Simulation summary

According to vdW-DF-cx, Pd substituting for Rh in NbRh3 [Pm-3m] (4.17% Pd) has an electronic DOS in a window of about ±0.4 eV centered on the Fermi energy of 0.666 states/eV per atom. At the PBEsol level, the (001) surface of Hf2Sn [I4/mmm] (4.8 Å film) shows a vacuum work function of 3.5 eV. At the r²SCAN level, hafnium zirconium titanium nitride (Hf$_{2}$ZrTi$_{3}$N$_{6}$) [Cm, no. 8] shows a ΔH$_{f}$ of -1.9 eV/atom. At the HSE06 level, a neutral Se vacancy (site 2 of 3) in Mg2Zn4S3Se3 [Pm] (24-atom cell) shows a calculated largest energy gap near the Fermi level of 2.217 eV and a calculated energy gap between occupied and unoccupied states of 2.217 eV. According to r2SCAN+SOC, hafnium zirconium molybdenum silicide (HfZrMoSi$_{2}$) [Cmmm, no. 65] has a calculated bandgap energy of 0.0 eV. According to r²SCAN, the ordered In$_{0.5}$Al$_{0.5}$As (11$\bar{2}$0) surface [P3m1, no. 156] (16.6 Å thick film) has a calculated bandgap energy of 1.4 eV. At the PBEsol+DMFT level, Pd substituting for Ti in tetragonal SrTiO3 [I4/mcm] (1 in 8) shows a max. long-lived d moment (PM state) of 0.000 μB and a largest instantaneous d-shell moment m$_{inst}$ of 1.103 μB. At the optB88-vdW level, $\mathrm{Zr_{Ti}}$ (site 2 of 2) in Ti$_{3}$NTe [Cmcm, no. 63] (site fraction 1/18) shows an electronic DOS in a window of about ±0.4 eV centered on the Fermi energy of 0.721 states/eV per atom. At the LDA level, the intermetallic TiRu$_{3}$Al$_{2}$ (110) surface [P4/mmm, no. 123] (8.5 Å thick film) shows an electronic DOS in a window of about ±0.2 eV centered on the Fermi energy of 0.775 states/eV per atom. According to HSE12s, $\mathrm{Pd_{Te}}$ (q = 0) in palladium telluride (Pd$_{7}$Te) [Fm$\bar{3}$m, no. 225] (periodic cell with 32 atoms) has an electronic DOS in a window of about ±0.4 eV centered on the Fermi energy of 1.025 states/eV per atom. According to r2SCAN+rVV10, ordered Cd$_{0.2}$Hg$_{0.4}$Zn$_{0.4}$Se [R3m, no. 160] (remark: doubtful: the gap is so narrow that the bands may be inverted) has a m$_{e}$* of 0.04 mₑ. At the vdW-DF-cx level, a two-dimensional crystal of mercury iridium chloride (HgIrCl$_{6}$) [C2, no. 5] (2 monolayers) (remark: doubtful: the average over energy may be far from the value at the Fermi level itself, and can even change the other way) shows an electronic DOS in a window of about ±0.2 eV centered on the Fermi energy of 0.921 states/eV per atom. According to r²SCAN, the VWGeSi$_{3}$ (110) surface [P4mm, no. 99] (4.5 Å thick film) has an electronic DOS in a window of about ±0.2 eV centered on the Fermi energy of 0.623 states/eV per atom. At the PBEsol level, a (100)-oriented surface of calcium titanium nitride (CaTiN$_{2}$) [Pmmn, no. 59] (9.0 Å thick film) shows a surface energy per unit area of 1.3 J/m2. At the HSEsol level, a (110) slab of intermetallic LaY$_{3}$In$_{2}$ (~9 Å slab cut parallel to {10-10} of the hexagonal parent structure, with Ga occupying the outermost In sites) shows a calculated bandgap energy of 0.0 eV. At the r2SCAN+rVV10 level, $\mathrm{Te_{Ru}}$ in 6H-perovskite Ba$_{3}$CaRu$_{2}$O$_{9}$ (site fraction 1/4) (remark: not the ground state) shows a cell spin magnetic moment of 8 μB and a largest single-site spin moment (m$_{max}$) of 1.579 μB. At the PBEsol level, Cu2STe [I-42d] shows an electronic DOS in a window of about ±0.4 eV centered on the Fermi energy of 0.675 states/eV per atom. At the r²SCAN level, $\mathrm{V_{P}}$ (q = 0) (site 1 of 2) in In$_{7}$P$_{2}$As$_{4}$Sb [R3m, no. 160] (42 atoms per supercell, pure elements as reference) (remark: doubtful) shows a defect formation energy of 2.7 eV. At the PBEsol level, strontium palladium phosphide (Sr$_{3}$PdP$_{4}$) [Immm, no. 71] (remark: without LO-TO splitting) shows an ω$_{max}$(Γ) of 420 cm⁻¹. According to rSCAN, triclinic Br5CdClRbSb [P1, no. 1] has a m$_{e}$* of 1.13 mₑ. According to PBEsol, the intermetallic Y$_{8}$IrZn$_{2}$ (110) surface [C2/m, no. 12] (4.8 Å thick film) has a surface energy per unit area of 1.0 J/m2. At the HSE06 level, the (11-20) surface of SrMgPdAg [R3m] (4.6 Å film) shows a calculated bandgap energy of 0.0 eV. At the PBEsol level, Rb$_{2}$Li$_{4}$Ac$_{2}$Bi$_{3}$Sb [Cm, no. 8] (remark: doubtful) shows a direction-averaged optical dielectric constant of 11.27 and a directionally averaged long-wavelength refractive index of 3.357. According to LDA, the intermetallic MoRh$_{3}$Zn$_{2}$ (101) surface [P4/mmm, no. 123] (8.2 Å thick film) has an electronic DOS in a window of about ±0.2 eV centered on the Fermi energy of 0.793 states/eV per atom.